Formula  Space group  Theory  Remark  top zone-centre optical mode [cm⁻¹]
Ca2Mg2As3  C2/m, #12  r²SCAN  without LO-TO splitting  337